First-principles data

[DD-PBE0] interstitial O in amorphous Ga-Zn oxide (Ga:Zn = 1:2), at a site where it rests at charge 0 as a peroxide ion, with O bonded to Ga at 1.89 Å, Zn at 1.98 Å, and O bonded to Zn at 1.96 Å, Zn at 1.98 Å, Fermi level at the conduction band minimum, against ½O2 (remark: a learned potential made the glass; not checked against measurements, and a related check on crystals missed; one site in one model; includes a lasting rearrangement of the glass): formation energy of the defect in the -2 charge state = -3.30 eV
[HISS] interstitial H near the interface of HfO2/SiO2 on Si(001) (model 2), 0.6 Å into the Si from interface 4, the lower (001) face of Si against SiO2, bonded to 1 O at charge +1, bonded to 1 Hf + 1 Si at charge -1, Fermi level at the VBM of Si, against H2 molecules (remark: one site in one model; its depth differs with its charge; not checked against measurements): formation energy, charge state +1 = -0.48 eV, formation energy, charge state -1 = 2.01 eV
[HISS] N_i near the a-Al2O3/a-InGa3Zn2O8 interface, 0.7 Å into the amorphous InGa3Zn2O8 from interface 2, bonded to 1 In + 2 O at charge +3, bonded to 1 Ga + 1 O + 2 Zn at charge -1, Fermi level at the VBM of amorphous InGa3Zn2O8, against N2 molecules (remark: one site in one model; includes a wider rearrangement of the stack; not checked against measurements): formation energy, charge state +2 = -2.61 eV, formation energy, charge state +1 = 0.06 eV
[r2SCAN+rVV10//rev-vdW-DF2] NH2NH adsorbed on the Mo(110) surface precovered with 1.8 × 10^14 CH2CHCHCH2/cm², 1.12 nm² cell (remark: the same calculation in rev-vdW-DF2 missed its lab check on clean surfaces; the layer has a lower arrangement that the search missed): energy of formation from NH3(g) and H2(g) = -0.04 eV, coverage-induced change in adsorption energy from the clean surface (positive if weaker) = 0.31 eV
[HISS] O vacancy near the interface of amorphous HfO2 on monolayer MoS2, 5.0 Å into the amorphous HfO2 from interface 2, at a site bonded to 3 Hf, Fermi level at the VBM of monolayer MoS2, against O2 molecules (remark: one site in one model; not checked against measurements): formation energy, charge state +1 = 4.05 eV, formation energy, charge state 0 = 7.02 eV
[optB88-vdW//rev-vdW-DF2] CHCCHCCHO* on Rh(100) (remark: the same calculation in rev-vdW-DF2 missed its lab check): ΔE_form with CH4, H2O and H2 gases as the energy reference = 4.77 eV
[rev-vdW-DF2] CFCCHC(CF2)O adsorbed on θ-CuAl2(101) (Al/Cu-terminated) (remark: this method missed its lab check; the surface itself rearranges): formation energy w.r.t. H2O(g) + CH4(g) + HF(g) + H2(g) = 8.39 eV
[r²SCAN] interstitial O near the interface of Al2O3 on cation-terminated In0.5Ga0.5As(001), 0.7 Å into the In0.5Ga0.5As from interface 2, the lower cation-terminated (001) face of In0.5Ga0.5As against Al2O3, bonded to 1 Al + 1 Ga + 1 In at charge 0, bonded to 1 Al + 1 Ga at charge -2, Fermi level at the VBM of In0.5Ga0.5As, against O2 molecules (remark: one site in one model; the defect moves or rebonds away from this site; not checked against measurements): formation energy, charge state 0 = -1.40 eV, formation energy, charge state -1 = -0.44 eV
[r2SCAN+rVV10//rev-vdW-DF2] NH2 adsorbed on CsCl-type RuSi(110), Ru/Si termination, Si precoverage 10.3 nm⁻², 0.97 nm² cell (remark: the same calculation in rev-vdW-DF2 missed its lab check on clean surfaces): energy of formation from NH3(g) and H2(g) = -0.81 eV, coverage-induced change in adsorption energy from the clean surface (positive if weaker) = -0.49 eV
[HSE06] H_i close to the Ge(001)–Al2O3 boundary, 0.2 Å into the Ge from interface 1, the upper (001) face of Ge against Al2O3, bonded to 1 O at charge +1, bonded to 1 Ge at charge -1, Fermi level at the VBM of Ge, against H2 molecules (remark: one site in one model; not converged with the cell's size; not checked against measurements): formation energy, charge state 0 = 0.70 eV
[optB88-vdW//rev-vdW-DF2] CH2NHC on the Co/Si-terminated (110) surface of CoSi2 (remark: the same calculation in rev-vdW-DF2 missed its lab check): ΔE_form with CH4, NH3 and H2 gases as the energy reference = 2.64 eV
[rev-vdW-DF2] CH3CHCHC adsorbed on Al-terminated Ni2Al3(10-11) (remark: this method missed its lab check): energy of formation from CH4(g) and H2(g) = 3.24 eV
[HSE06] interstitial C near the interface of nitrided SiO2 on the polar faces of 4H-SiC, 5.6 Å into the amorphous SiO2 from interface 2, the C face, (000-1), of 4H-SiC against nitrided SiO2, bonded to 2 O + 1 Si at charge +2, bonded to 1 O + 2 Si at charge -2, Fermi level at the VBM of 4H-SiC, against graphite (remark: one site in one model; includes a wider rearrangement of the stack; its rebonding leaves an atom further out short of a bond; involves a charge that breaks a bond of the interface's own; the defect moves or rebonds away from this site; not converged with the cell's size; not checked against measurements): formation energy, charge state -1 = 6.92 eV
[rev-vdW-DF2] atomic Al adsorbed on Al-terminated RuAl(100) precovered with 14.9 Al per nm², 1.61 nm² cell (remark: this method missed its lab check on clean surfaces; the layer is metastable): E_f vs. bulk Al = -0.02 eV
[RPBE//rev-vdW-DF2] Ni(tmeda)(CH3)Cl adsorbed on Al-terminated NiAl(100), tmeda: tetramethylethylenediamine (remark: the same calculation in rev-vdW-DF2 missed its lab check; a bond is so stretched that an adsorbate may be little more than its pieces): formation energy relative to Ni(s), CH4(g), NH3(g), HCl(g) and H2(g) = 5.92 eV
[HSE06] O_i near the a-HfO2/a-Al2O3 interface, 5.5 Å into the amorphous Al2O3 from interface 1, bonded to 1 Al + 1 O at charge +1, bonded to 3 Al at charge -2, Fermi level at the VBM of amorphous HfO2, against O2 molecules (remark: one site in one model; not checked against measurements): formation energy, charge state +1 = 0.36 eV, formation energy, charge state 0 = 1.42 eV, formation energy, charge state -1 = 3.20 eV
[HISS] O_i near the a-La2O3/a-SiO2 interface, 4.8 Å into the amorphous SiO2 from interface 2, bonded to 1 O + 1 Si at charge 0, bonded to 2 Si at charge -2, Fermi level at the VBM of amorphous La2O3, against O2 molecules (remark: one site in one model; not checked against measurements): formation energy, charge state 0 = 1.47 eV, formation energy, charge state -1 = 3.57 eV
[r²SCAN] H_i close to the Si(111)–Si3N4 boundary, 3.1 Å into the amorphous Si3N4 from interface 2, bonded to 2 Si at charge +1, bonded to 1 Si at charge -1, Fermi level at the VBM of Si, against H2 molecules (remark: one site in one model; includes a wider rearrangement of the stack; not converged with the cell's size; not checked against measurements): formation energy, charge state +1 = -2.15 eV
[HISS] O vacancy near the interface of amorphous Al2O3 on monolayer WSe2, 4.1 Å into the amorphous Al2O3 from interface 1, at a site bonded to 4 Al, Fermi level at the VBM of monolayer WSe2, against O2 molecules (remark: one site in one model; not checked against measurements): formation energy, charge state +1 = 5.15 eV, formation energy, charge state 0 = 7.07 eV
[RPBE//rev-vdW-DF2] atomic N adsorbed on Al/Co-terminated CoAl(110) precovered with 14.3 O per nm², 0.91 nm² cell (remark: the same calculation in rev-vdW-DF2 missed its lab check on clean surfaces; the surface itself rearranges; the layer rearranges into a lower form than its reference; an adsorbed state may be short-lived; may include a further rebuilding of the surface; the layer is metastable): energy of formation from NH3(g) and H2(g) = 1.21 eV, coverage-induced change in adsorption energy from the clean surface (positive if weaker) = 0.60 eV
[HSE06] interstitial K near the interface of SiO2 on Si3N4, 2.6 Å into the amorphous SiO2 from interface 2, bonded to 7 O at charge +1, Fermi level at the VBM of amorphous Si3N4, against bcc K (remark: one site in one model; a hybrid's energy for a metal is a doubtful reference; not checked against measurements): formation energy, charge state +1 = -3.64 eV
[optB88-vdW//rev-vdW-DF2] Me-amd adsorbed on Ru(10-15) precovered with 23.6 B per nm², 1.69 nm² cell, Me-amd: N,N'-dimethylacetamidinate (remark: the same calculation in rev-vdW-DF2 missed its lab check on clean surfaces; the search may have missed a lower arrangement of the layer): ΔE_form with CH4, NH3 and H2 gases as the energy reference = 1.02 eV
[r²SCAN] interstitial H near the SiO2/Si0.5Ge0.5(001) interface, with the Si0.5Ge0.5 strained to Si, 0.4 Å into the amorphous SiO2 from interface 2, bonded to 1 Si at charge +1, bonded to 1 Si at charge -1, Fermi level at the VBM of Si0.5Ge0.5, against H2 molecules (remark: one site in one model; includes a wider rearrangement of the stack; its depth differs with its charge; not checked against measurements): formation energy, charge state +1 = 1.23 eV
[HSE06] interstitial C defect in the near-interface region of an Al2O3/4H-SiC(0001) stack, 0.5 Å into the amorphous Al2O3 from interface 2, the C face, (000-1), of 4H-SiC against Al2O3, bonded to 1 C + 3 Si at charge +2, bonded to 2 Al + 1 C + 1 Si at charge -4, Fermi level at the VBM of 4H-SiC, against graphite (remark: one site in one model; includes a wider rearrangement of the stack; involves a charge that breaks a bond of the interface's own; not converged with the cell's size; not checked against measurements): formation energy, charge state -1 = 3.91 eV, formation energy, charge state -2 = 4.84 eV, formation energy, charge state -3 = 7.71 eV